amorphous HfO2 with 6.7 OH/nm², reaction O-H* + Mo(PhEt)2 → O-Mo(PhEt)(PhEt·H)* (Mo(PhEt)2 = bis(ethylbenzene)molybdenum), cell footprint 1.19 nm², gas pressure set to 10 Pa by transition-state theory on ωB97M-V//r2SCAN+rVV10 (remark: r2SCAN+rVV10 missed its lab check on sticking probabilities; a lower path may exist; crowded by its periodic images; one patch of a glass that a learned potential made) -> activation energy of the reaction from the adsorbed state, from the local Arrhenius slope at 250 °C 1.95 eV, log10 k_fwd (k_fwd in s⁻¹, adsorbed reactant) at 250 °C -6.9, log10 kr (reverse reaction, kr in s⁻¹) at 250 °C 0.2, log₁₀ of the forward reaction rate per surface site (s⁻¹) at 250 °C, back reaction ignored -7.2
clean W(110), reaction [C7H5O2]* + MoCl5 → Cl* + [C7H5O2]MoCl4* at a full inhibitor layer of benzoic acid (bound by PhCOOH → C7H5O2* + ½ H2; 2.0 per nm²), cell footprint 1.48 nm², gas pressure set to 10 Pa by transition-state theory on optB88-vdW//r2SCAN+rVV10 (remark: not checked against measurements; from a constrained structure, not a true saddle; with estimated vibrations) -> activation energy of the reaction from the adsorbed state, from the local Arrhenius slope at 400 °C 0.57 eV, log10 k_fwd (k_fwd in s⁻¹, adsorbed reactant) at 400 °C 8.9, log10 kr (reverse reaction, kr in s⁻¹) at 400 °C 8.8, log₁₀ of the forward reaction rate per surface site (s⁻¹) at 400 °C, back reaction ignored 4.1
amorphous MoO3 slab with a surface OH density of 4.1 per nm², modeling the native oxide on molybdenum, reaction O-H* + MoO2Cl2 → O-MoO2Cl* + HCl at a full inhibitor layer of bis(dimethylamino)dimethylsilane (bound by SiMe2(NMe2)2 + H* → SiC4H12N* + C2H7N; 2.0 per nm²), cell footprint 1.46 nm², gas pressure set to 10 Pa by transition-state theory on HSE06-D3(BJ)//r2SCAN+rVV10 (remark: not checked against measurements; from a constrained structure, not a true saddle; one patch of a glass that a learned potential made; with estimated vibrations) -> activation energy of the reaction from the adsorbed state, from the local Arrhenius slope at 400 °C 1.03 eV, log10 k_fwd (k_fwd in s⁻¹, adsorbed reactant) at 400 °C 5.5, log10 kr (reverse reaction, kr in s⁻¹) at 400 °C 7.9, log10 of the reactive sticking probability at 400 °C -7.2
clean Ru(0001), reaction Ru(tmm)(CO)3 → Ru(tmm)(CO)2* + CO* (Ru(tmm)(CO)3 = tricarbonyl(trimethylenemethane)ruthenium) at a full inhibitor layer of 1,2-ethanedithiol (bound by ethanedithiol → C2H5S2* + ½ H2; 3.2 per nm²), cell footprint 1.57 nm², gas pressure set to 10 Pa by transition-state theory on optB88-vdW//r2SCAN+rVV10 (remark: not checked against measurements; from a constrained structure, not a true saddle; the inhibitors move aside, over an unknown barrier; the top may be a constrained point on the way into the layer; with estimated vibrations) -> activation energy of the reaction from the adsorbed state, from the local Arrhenius slope at 250 °C 0.23 eV, log10 k_fwd (k_fwd in s⁻¹, adsorbed reactant) at 250 °C 10.6, log10 kr (reverse reaction, kr in s⁻¹) at 250 °C 1.9, log₁₀ of the forward reaction rate per surface site (s⁻¹) at 250 °C, back reaction ignored 1.2
clean TiN(100) surface, reaction Mo(CO)6 → Mo(CO)5* + CO* at a full inhibitor layer of 3-hexyne (bound by hexyne → C6H9* + ½ H2; 2.8 per nm²), cell footprint 1.78 nm², gas pressure set to 10 Pa by transition-state theory on rev-vdW-DF2//r2SCAN+rVV10 (remark: not checked against measurements; from a constrained structure, not a true saddle; its electronic state is in doubt; with estimated vibrations) -> activation energy of the reaction from the adsorbed state, from the local Arrhenius slope at 250 °C 1.26 eV, log10 k_fwd (k_fwd in s⁻¹, adsorbed reactant) at 250 °C -1.6, log10 kr (reverse reaction, kr in s⁻¹) at 250 °C 7.7, log₁₀ of the forward reaction rate per surface site (s⁻¹) at 250 °C, back reaction ignored -11.7
dried amorphous SiO2, with strained, exposed Si and 1.4 free OH per nm², reaction Ru(EtCp)2 → RuC14H17* + H* (Ru(EtCp)2 = bis(ethylcyclopentadienyl)ruthenium) at a full inhibitor layer of aniline (bound by aniline → C6H6N* + H*; 1.4 per nm²), less one molecule per cell,, 1.45 nm² cell, gas at 10 Pa by transition-state theory on optB88-vdW//r2SCAN+rVV10 (remark: not checked against measurements; an unconfirmed saddle; crowded by its periodic images; one patch of a glass that a learned potential made; the slab has a lower form; with estimated vibrations) -> activation energy of the reaction from the adsorbed state, from the local Arrhenius slope at 250 °C 0.77 eV, log10 k_fwd (k_fwd in s⁻¹, adsorbed reactant) at 250 °C 3.7
amorphous Al2O3 with 7.2 F per nm², reaction F* + HfCl4 → Cl* + HfFCl3 at a full inhibitor layer of aniline (bound by aniline → aniline*; 0.9 per nm²), 1.11 nm² cell, gas at 10 Pa by transition-state theory on r2SCAN+rVV10 (remark: not checked against measurements; one patch of a glass that a learned potential made; the slab has a lower form; with estimated vibrations) -> activation energy of the reaction from the adsorbed state, from the local Arrhenius slope at 250 °C 0.27 eV, log10 of the frequency factor for reaction of the adsorbed molecule in s⁻¹ at 250 °C 13.1, log10 k_fwd (k_fwd in s⁻¹, adsorbed reactant) at 250 °C 10.5, log10 of the reactive sticking probability at 250 °C -0.1
clean Cu(111), reaction Ta(NMe2)5 → Ta(NMe2)4* + NMe2* (Ta(NMe2)5 = pentakis(dimethylamido)tantalum) at a full inhibitor layer of aniline (bound by aniline → C6H6N* + ½ H2; 5.4 per nm²), cell footprint 1.48 nm², gas pressure set to 10 Pa by transition-state theory on r2SCAN+rVV10 (remark: not checked against measurements; a higher saddle may lie on the way; a surface atom is drawn up, over an unknown barrier; an unconfirmed saddle; with estimated vibrations) -> activation energy of the reaction from the adsorbed state, from the local Arrhenius slope at 250 °C 2.93 eV, log10 of the frequency factor for reaction of the adsorbed molecule in s⁻¹ at 250 °C 14.1, log10 k_fwd (k_fwd in s⁻¹, adsorbed reactant) at 250 °C -14.1, log₁₀ of the forward reaction rate per surface site (s⁻¹) at 250 °C, back reaction ignored -24.7
β-Si3N4(0001) with 6.0 OH and 6.0 NH per nm², carrying the product of O-H* + Mo(PhEt)2 → O-Mo(PhEt)(PhEt·H)*, reaction Mo(PhEt)(PhEt·H)* + H2 → MoH(PhEt)(PhEt·H)* + H* (with that H on an atom that held the fragment), cell footprint 1.50 nm², gas pressure set to 10 Pa by transition-state theory on rev-vdW-DF2//r2SCAN+rVV10 (remark: not checked against measurements; a lower path may exist; the reference surface relaxed to a lower form; the slab has a lower form; the surface rearranged as it relaxed) -> activation energy of the reaction from the adsorbed state, from the local Arrhenius slope at 250 °C 0.89 eV, log10 k_fwd (k_fwd in s⁻¹, adsorbed reactant) at 250 °C 2.2, log₁₀ of the forward reaction rate per surface site (s⁻¹) at 250 °C, back reaction ignored -5.5
amorphous TiO2 with 4.1 OH per nm², carrying the product of O-H* + Mo(MeCp)(CO)2(NO) → O-Mo(CO)2(NO)* + MeCpH, reaction Mo(CO)2(NO)* + H2 → MoH(CO)2(NO)* + H* (with that H on an atom that held the fragment), cell footprint 1.46 nm², gas pressure set to 10 Pa by transition-state theory on r2SCAN+rVV10 (remark: not checked against measurements; one patch of a glass that a learned potential made; with estimated vibrations) -> activation energy of the reaction from the adsorbed state, from the local Arrhenius slope at 250 °C 0.83 eV, log10 of the frequency factor for reaction of the adsorbed molecule in s⁻¹ at 250 °C 14.1, log10 k_fwd (k_fwd in s⁻¹, adsorbed reactant) at 250 °C 6.2, log10 kr (reverse reaction, kr in s⁻¹) at 250 °C 5.3, log₁₀ of the forward reaction rate per surface site (s⁻¹) at 250 °C, back reaction ignored -3.1
bare Mo(110), reaction [C6H5N]H* + AlCl3 → [C6H5N]AlCl2* + HCl at a full inhibitor layer of aniline (bound by aniline → C6H6N* + ½ H2; 2.6 per nm²), 1.54 nm² cell, gas at 10 Pa by transition-state theory on optB88-vdW//r2SCAN+rVV10 (remark: not checked against measurements; from a constrained structure, not a true saddle; the products lie above the transition state; with estimated vibrations) -> activation energy of the reaction from the adsorbed state, from the local Arrhenius slope at 250 °C 2.02 eV, log10 k_fwd (k_fwd in s⁻¹, adsorbed reactant) at 250 °C -6.4, log10 of the reactive sticking probability at 250 °C -7.7
Si0.5Ge0.5(100) with Si–Ge dimers each carrying OH on the Si and H on the Ge, the OH alternating sides along the row, reaction O-H* + Ru(tmm)(CO)3 → O-Ru(CO)3(tmm·H)* (Ru(tmm)(CO)3 = tricarbonyl(trimethylenemethane)ruthenium), cell footprint 1.22 nm², gas pressure set to 10 Pa by transition-state theory on rev-vdW-DF2//r2SCAN+rVV10 (remark: this method missed its lab check on sticking probabilities; a lower path may exist; one random arrangement of the alloy; the saddle covers only part of the step; the saddle may be that of another motion) -> activation energy of the reaction from the adsorbed state, from the local Arrhenius slope at 250 °C 0.95 eV, log10 k_fwd (k_fwd in s⁻¹, adsorbed reactant) at 250 °C 2.9, log10 kr (reverse reaction, kr in s⁻¹) at 250 °C 3.8, log₁₀ of the forward reaction rate per surface site (s⁻¹) at 250 °C, back reaction ignored -6.2